Simulation summary

1. a single Zn adatom on Si(100)-(2×1), with one OH and one H on each dimer, and every OH on the same side of the row: r2SCAN+rVV10 (remark: the adatom is only metastable, as it can react with the surface) closest H separation at the energetically most favourable adsorption site 2.48 angstrom, adatom height at the lowest-energy site, relative to the outermost atom of the clean surface -0.95 angstrom, q<sub>Bader</sub> at the most stable adsorption site 0.14 e, abs(m<sub>s</sub>) of the adatom from Hirshfeld partitioning, lowest-energy adsorption site 0.00 μB
2. single Cr adatom on 4H-SiC(0001) with one H bonded to each top Si atom: r2SCAN+rVV10 nearest-neighbour distance to H at the saddle point for the most facile hop 2.15 angstrom, z<sub>TS</sub> − z<sub>top</sub>(clean) for the lowest-barrier hop 1.51 angstrom, net Bader charge at the saddle point of the lowest-energy hopping path 0.19 e, size of the adatom's Hirshfeld spin moment at the activated state of the easiest hop 5.48 μB